Simulation summary

Calculations on Al3Ag2Y in P6/mmm, No. 191 with PET-OMat-S (machine-learned potential) yield an elastic constant C44 of 44.96 GPa, a Poisson's ratio (Hill average) of 0.306, a longitudinal speed of sound in a polycrystal of 4.991 km/s, a transverse speed of sound in a polycrystal of 2.637 km/s and an elastic Debye temperature of 327.3 K. Calculations on Zn5HgSTe5 in Cm with PBEsol yield a hole mass (harmonic mean over directions) of 0.171 m_e. With PBEsol, we obtain for ScYB2S6 in R-3, No. 148 a hole mass (harmonic mean over directions) of 0.586 m_e. With HSE06, we obtain for Au3NbSe4 in P-43m a computed band gap of 1.3 eV. With PBE, we obtain for AlFeLa2O6 in R-3, No. 148 (-1.5% strain applied along the [0001] axis) a net magnetic moment of 0.5 μB/atom. Calculations on NiAs-type TiAs with MACE-MPA-0 (machine-learned potential) yield a volume of 18 Å³/atom. Calculations on CdSnSSe in R3m, No. 160 with LDA yield a formation energy of -0.5 eV/atom. With LAK, we obtain for AlGaIn2N4 in Aem2, No. 39 (remark: doubtful: it includes the strain energy of another functional's geometry) an energy relative to the I-4 order of 8.865 meV/atom. Calculations on MoRhCo2 in P3m1 with SevenNet-0 (machine-learned potential) yield a formation energy of 0.1 eV/atom. With SevenNet-l3i5 (machine-learned potential), we obtain for Au2K3Rb3O2 in P-4m2, No. 115 (+1.2% strain applied along the [110] axis) an energy relative to the unstrained cell of 0.334 meV/atom and a uniaxial stress, positive in tension of 0.274 GPa. With PBE, we obtain for VTi2ZrC4 in Pmmm, No. 47 ((001) biaxial strain, ε = -2.4%) a density of states within about 0.2 eV of the Fermi level of 0.309 states/eV per atom, an energy relative to the unstrained cell of 21.41 meV/atom and a mean in-plane stress, positive in tension of -14.01 GPa. Calculations on Ga2TeS in P-6m2, No. 187 ((0001) biaxial strain, ε = -1.5%) with PBE+D3(BJ) yield a strain normal to the (0001) plane of 0.844 %.